| Formula | Symmetry | System | Functional | Result |
|---|---|---|---|---|
| tantalum heminitride (Ta2N) | P-31m | Fe diffusing interstitially | DFT (r2SCAN) | Bader charge on Fe in the most stable configuration -1.14 e; magnetic moment of Fe in the lowest-energy state 0 μB; defect-induced volume change upon relaxation, lowest-energy state 11.2 Å^3; minimum Fe-Ta distance in the ground state 2.29 Å; minimum Fe-N distance in the ground state 2.56 Å |
| titanium diboride (TiB2) | P6/mmm | Fe-for-B substitution (FeB) | DFT (r2SCAN) | partial charge on iron from Bader analysis -0.72 e; Fe magnetic moment 1.20 μB; relaxation volume 10.2 Å^3; d_min(Fe-B) 1.89 Å; d_min(Fe-Ti) 2.40 Å |